Computed values

reactant complex of the gas-phase reaction HfCp2Cl2 + Si(OH)(NH2)3 → Hf(OSi(NH2)3)Cp2Cl + HCl, singlet; second reactant: a molecular model of a silanol on nitride; surface modeled: silicon nitride by PW6B95-D3(BJ)//ωB97X-D3(BJ) (remark: not checked against measurements) => relative enthalpy ΔH at 298 K (isolated reactants taken as zero) -35.7 kJ/mol
reactant complex of the gas-phase abstraction Cu(dmap)2 + H → Cu(CH3N(CH3)CHCH(CH3)O)(dmap) + H2, singlet; dmap: 1-dimethylamino-2-propoxide by r²SCAN-D4//ωB97X-D3(BJ) (remark: not checked against measurements) => relative enthalpy ΔH at 298 K (isolated reactants taken as zero) -100.2 kJ/mol
the reactant complex of the gas-phase abstraction Al(CH3CH(CH3)O)(CH3)2 + CH3 → Al(CH3CH(CH2)O)(CH3)2 + CH4, doublet by PBE0-D3(BJ)//ωB97X-D3(BJ) (remark: not checked against measurements) => relative enthalpy ΔH at 298 K (isolated reactants taken as zero) -27.5 kJ/mol
entrance-channel complex of SiCl(CH3)3(g) + Si(OOH)(OSiH3)3(g) → Si(CH3)3(OOSi(OSiH3)3)(g) + HCl(g), singlet; second reactant: a molecular model of a hydroperoxide; surface modeled: silica by PW6B95-D3(BJ)//ωB97X-D3(BJ) (remark: not checked against measurements) => relative enthalpy ΔH at 298 K (isolated reactants taken as zero) -31.1 kJ/mol
reactant complex (RC) for AlCl3 + CH3CH(CH3)OH → Al(CH3CH(CH3)O)Cl2 + HCl (protolysis, gas phase), singlet by r²SCAN-D4//ωB97X-D3(BJ) (remark: not checked against measurements) => relative enthalpy ΔH at 298 K (isolated reactants taken as zero) -143.4 kJ/mol
reactant complex of the gas-phase protolysis TiCpCl3 + HCOOH → Ti(HCOO)CpCl2 + HCl, singlet by PBE0-D3(BJ)//ωB97X-D3(BJ) (remark: not checked against measurements) => relative enthalpy ΔH at 298 K (isolated reactants taken as zero) -29.3 kJ/mol
product complex of the gas-phase ligand exchange Ru(Me-amd)2(CO)2 + SiH2Cl2 → Ru(Me-amd)Cl(CO)2 + SiH2ClN(C(CH3)(NCH3))(CH3), singlet; Me-amd: N,N'-dimethylacetamidinate by PBE0-D3(BJ)//ωB97X-D3(BJ) (remark: not checked against measurements) => relative enthalpy ΔH at 298 K (isolated reactants taken as zero) -48.1 kJ/mol
reactant complex of the gas-phase oxidative addition RhCp(CO) + HI → RhHCpI(CO), singlet by ωB97M-V//ωB97X-D3(BJ) (remark: not checked against measurements) => relative enthalpy ΔH at 298 K (isolated reactants taken as zero) -94.3 kJ/mol
post-reactive complex for AlCl3 + Zn(C2H5)2 → Al(C2H5)Cl2 + Zn(C2H5)Cl (ligand exchange, gas phase), singlet by r²SCAN-D4//ωB97X-D3(BJ) (remark: not checked against measurements) => relative enthalpy ΔH at 298 K (isolated reactants taken as zero) -137.3 kJ/mol
prereaction complex for the ligand exchange ZrCl4(g) + SiH3N(CH3)2(g) → Zr(N(CH3)2)Cl3(g) + SiH3Cl(g), singlet by PBE0-D3(BJ)//ωB97X-D3(BJ) (remark: not checked against measurements) => relative enthalpy ΔH at 298 K (isolated reactants taken as zero) -69.4 kJ/mol
reactant complex (RC) for WCl5 + Si(OCH3)(OSiH3)3 → W(CH3O)Cl4 + SiCl(OSiH3)3 in the gas phase, doublet; second reactant: a molecular model of a methoxy group; surface modeled: silica by PBE0-D3(BJ)//ωB97X-D3(BJ) (remark: not checked against measurements; strong spin-orbit coupling is left out) => relative enthalpy ΔH at 298 K (isolated reactants taken as zero) -72.8 kJ/mol
entrance-channel complex of the gas-phase RuF5 + Si2H6 → Ru(SiH3)F4 + SiH3F silylation, quartet by PW6B95-D3(BJ)//ωB97X-D3(BJ) (remark: not checked against measurements) => relative enthalpy ΔH at 298 K (isolated reactants taken as zero) -84.0 kJ/mol